First-principles data

When C7H2AgI3O2 (space group P21/c) is calculated with r2SCAN+rVV10, the effective electron mass in the c direction is 0.51 m_0, the electron effective mass perpendicular to the bc plane is 1.3 m_0 and the b-axis electron effective mass is 1.3 m_0.